Simulation summary

Compound	Symmetry	Case	Functional	Largest local magnetic moment (spin contribution) [μB]
CrRbSe₂	R3m	-	hybrid DFT (HSE06)	3.224
WVSe₃Te	P3m1	on the lattice of NbWSe3Te	r²SCAN+D3(BJ)	1.106